Relaxed structures from a DFT study of a free-standing (101) film of 3 cation layers cut from rutile (P42/mnm) SnO2; bare

They can include metastable forms, forms that only their symmetry keeps from distorting, and reference structures, such as a clean host or a free molecule. Many lattices were held, and may come from another functional. Learned potentials proposed many of the starting structures, and made any amorphous part.

A film (12 O and 6 Sn atoms), relaxed in r2SCAN+rVV10:
18
Lattice="4.7479 0 0 0 5.7259 0 0 0 20.9" pbc="T T F"
O 3.885 1.512 6.979
O 3.227 4.375 6.98
Sn 2.536 0.289 7.83
Sn 4.577 3.152 7.83
O 1.491 2.015 8.522
O 0.874 4.878 8.522
O 3.259 0.45 9.724
O 3.854 3.313 9.724
Sn 2.37 2.146 10.45
Sn 4.744 5.008 10.45
O 0.886 0.978 11.176
O 1.481 3.841 11.176
O 3.25 2.276 12.378
O 3.866 5.139 12.378
Sn 0.163 1.139 13.07
Sn 2.205 4.002 13.07
O 0.855 2.779 13.921
O 1.513 5.642 13.92
